r2SCAN+rVV10 with HSE06 band edges predicts that CuBS2 (101) [I-42d] on a gadolinium oxide (110) [Ia-3] substrate (remark: 4f levels left out) has a VBO (CuBS2 relative to Gd2O3) of 1.76 eV and a CBO (CuBS2 relative to Gd2O3) of -0.898 eV.